{"compound": "ordered Cd0.375Zn0.625S0.75Te0.25", "space_group": "P3m1, trigonal", "method": "SevenNet-0+D3(BJ) (machine-learned potential)", "elastic constant C44 [GPa]": 9.73, "Poisson's ratio (Hill average)": 0.393, "longitudinal speed of sound in a polycrystal [km/s]": 4.067, "transverse speed of sound in a polycrystal [km/s]": 1.711, "elastic Debye temperature [K]": 200.7}